Computed values

Compound; Case; Method; Remark; Result
Ta adatom on a free-standing 1H-TaS₂ monolayer with a V_S2 column vacancy (top and bottom S of the same column missing); -; r2SCAN+rVV10 on rev-vdW-DF2 geometries; "this method missed its lab check; noisy, as this method makes the sheet falsely magnetic"; "binding energy at the most stable site, relative to the free atom (positive = bound) 7.46 eV; saddle-point energy for permeation relative to the free atom -5.26 eV; energy at the global minimum site vs. adatom on the pristine sheet -0.51 eV; energy of the penetration transition state referenced to the adatom on the pristine sheet 1.69 eV"
amorphous Al₂O₃ layer between (110)-oriented molybdenum electrodes with an additional 6.2 oxygen atoms per square nanometre; "Mo atom (bonded to 9 Mo at 2.59 to 3.14 Å; in the electrode's outer plane) in a stack"; LAK ΔSCF on r2SCAN geometries; "atoms' shifts narrowly missed their lab check; one small model of the interface; the stack has a lower, rebuilt form"; "Mo 3d5/2 core-level binding energy referenced to EF and calibrated against one experimental peak 227.87 eV; Mo 3d BE shift vs. the electrode-interior average -0.25 eV"
gas-phase reaction MgCl(NCO) → MgCl + NCO; -; a collision-limit estimate on CCSD(T)//PBE0-D3(BJ); not checked against measurements; "common logarithm of an upper bound on the high-pressure-limit rate constant in s⁻¹ at 200 °C -32.5; common logarithm of an upper bound on the high-pressure-limit rate constant in s⁻¹ at 300 °C -23.6; common logarithm of an upper bound on the high-pressure-limit rate constant in s⁻¹ at 400 °C -17.4"
gaseous CrOBr3⁺; singlet, cation of: tribromooxochromium; ωB97X-D3(BJ); a ground state's spin is unsure; "stockholder (Hirshfeld) charge on Cr 0.61 e; stockholder (Hirshfeld) charge on O -0.10 e; q_Hirshfeld per Br atom 0.17 e"
wz-AlN with a cation-site Ga concentration of 33.3%; 0 GPa, Al₃₂Ga₁₆N₄₈ quasirandom supercell, single configuration, one polar domain; PBEsol; not checked against measurements; "elastic modulus C11 365 GPa; elastic modulus C12 133 GPa; elastic modulus C13 101 GPa; elastic modulus C33 373 GPa; elastic modulus C44 102 GPa"
amorphous InGaZnO₄ quenched at 3 K/ps; "O atom (bonded to 2 In and 2 Ga; 3.29 Å from the defect) at an O vacancy (charge 0; the missing O was bonded to 1 In, 1 Ga and 1 Zn; nearest metals Ga at 1.5 Å, Zn at 1.8 Å, In at 1.8 Å, In at 3.4 Å and Zn at 3.4 Å)"; LAK on r2SCAN geometries; "such values missed their lab check; a learned potential made the glass; the sign means little, as η is near 1"; ¹⁷O C_Q -2.60 MHz
pristine RuAl (110) facet; "surface Al atom (bonded to 6 Ru and 4 Al, and to Cl and P of the adsorbate; level with the adsorbate-free surface's top heavy atom; one of 2 alike) beside reacted PCl3 (split into P (on Al and Ru) and 3 × Cl (on Al and Ru)), adsorbate coverage of 1.00 per nm²"; PBEsol ΔSCF on r2SCAN+rVV10 geometries; "its lab check passed, but had no case like this; other products may be lower"; Al 2p3/2 core-level shift with respect to the substrate line 1.05 eV
gaseous AsH(OMe); name: hydrido(methoxo)arsenic; binary-encounter-Bethe (BEB) theory on Hartree-Fock orbitals with an ωB97M-V threshold; not checked against measurements; "maximum of the total ionization cross section σ_ion(E) for electron collisions 8.38 Å²; electron energy at the ionization cross section maximum 72 eV"
gas-phase reaction e + GeHFCl₂ → GeHFCl + Cl⁺ + 2e; -; PBE0-D3(BJ)//ωB97X-D3(BJ); not checked against measurements; thermochemical threshold at 0 K 16.96 eV
(110)-oriented bcc W surface annealed after dosing with 7.9 H atoms per nm² at random positions; sample-averaged (N = 2), 114 Å² surface area per cell; r²SCAN; not checked against measurements; "k∥-conserving fraction of electron reflection 0.80; fraction of electrons reflected into a different band 0.13"
freestanding (100) film of orthorhombic TiO₂ (brookite, space group Pbca) with a thickness of 5 cation layers; clean slab, indexed to a 9.2 × 5.4 × 5.1 Å bulk cell; r2SCAN+rVV10; not checked against measurements; "⟨q_Bader⟩ of cations in cation layer 1 (numbered from the higher-E_vac side) 2.23 e; ⟨q_Bader⟩ of cations in cation layer 2 (numbered from the higher-E_vac side) 2.35 e; ⟨q_Bader⟩ of cations in cation layer 3 (numbered from the higher-E_vac side) 2.35 e; ⟨q_Bader⟩ of cations in cation layer 4 (numbered from the higher-E_vac side) 2.35 e; ⟨q_Bader⟩ of cations in cation layer 5 (numbered from the higher-E_vac side) 2.24 e"
solid Ni(C8H17N4)2 (C8H17N4 has SMILES CN(C)N=CC=N[N-]C(C)(C)C); molecular crystal in the P1̄ structure, primitive cell of 2 formula units; rev-vdW-DF2; -; "d_avg(Ni–N) 1.943 Å; shortest H···H contact between neighboring molecules 2.13 Å; shortest C···C contact between neighboring molecules 3.30 Å; shortest intermolecular C···H distance 2.76 Å"